Calculations on Zn(C2H5)2 adsorbed on Mo(110) precovered with 3.6 N(CH3)2 per nm² (1.12 nm² cell) with rev-vdW-DF2 (remark: this method missed its lab check on clean surfaces; the layer rearranges into a higher form than its reference, and a lower one may exist; an adsorbed state may be short-lived; it may split as it lands) yield a ΔE_ads relative to the clean surface (positive = weaker adsorption) of 1.21 eV.